Crystal; Case; Theory; Remark; Result
clean (111) surface of Al; reaction RuO4 → RuO3* + O* (dissociative adsorption), A = 1.10 nm² per surface cell; RPBE//r2SCAN+rVV10; "r2SCAN+rVV10 missed its lab check on barriers; a higher saddle may lie on the way; a lower path may exist; other bonds change too; the saddle covers only a later part of the step"; "activation barrier (from the start of the path) 0.84 eV; transition-state energy (relative to the separated reactants) -6.54 eV; reverse barrier 1.50 eV"
Si(110) slab with one H adsorbed on each Si atom of the top layer; reaction PH3 → PH2* + H* (opening one of the surface's Si-Si bonds), A = 1.25 nm² per cell; r2SCAN+rVV10; this method missed its lab check on barriers; "activation barrier (from the adsorbed state) 1.89 eV; transition-state energy (relative to the separated reactants) 1.74 eV"
hydroxylated low-cristobalite SiO2(101) with 4.9 non-geminal silanols per nm²; "etch step (*CH2)(*O)2SiF + HF(g) + H2O(g) → (*O)2SiF2 + *CH3 + H2O(g) (HF breaking the Si-C back bond, with H2O as the proton's relay; CH2 in place of one of the site's O neighbours), surface area of 1.63 nm² per cell"; RPBE//r2SCAN+rVV10; r2SCAN+rVV10 missed its lab check on barriers; "activation barrier (from the adsorbed state) 2.61 eV; transition-state energy (relative to the separated reactants) 1.85 eV; reverse barrier (from the adsorbed products) 1.82 eV"
amorphous-phase HfO2, θ(F) = 6.7 nm⁻²; etch step *HfF4 + *O + HF(g) + H2O(g) → *HfF4-F + *O-H + H2O(g) (HF splitting its H-F bond over HfF4 and O, with H2O as the proton's relay), initial first coordination shell of one Hf: O at 1.96, 2.03, 2.03 Å and F at 2.16, 2.18, 2.25, 2.43 Å, in-plane cell area 1.19 nm²; RPBE//r2SCAN+rVV10; "not checked against measurements; a barrierless path may exist; a higher saddle may lie on the way; one patch of a glass that a learned potential made; one site of one small amorphous model; the saddle covers only a later part of the step; the surface is metastable, as it has a lower form"; "activation barrier (from the adsorbed state) -0.12 eV; transition-state energy (relative to the separated reactants) -0.75 eV"